Simulation summary

When SrBeSiO(BO3)2 (R3) is calculated with hybrid DFT (HSE06), the calculated E_g is 5.2 eV. When SrAg2SiTe4 (I-42m) is calculated with r2SCAN+rVV10, the ρ_calc is 5.78 g/cm3, the cohesive energy is 3.43 eV per atom and the DOS at the Fermi level is 0.009 per eV per atom. When WOsGe (F-43m) is calculated with hybrid DFT (HSE06), the formation enthalpy is 0.0 eV per atom. When K5CaGeO4(PO4) (P21) is calculated with hybrid DFT (HSE06), the net spin moment is 0.0 Bohr magnetons per atom.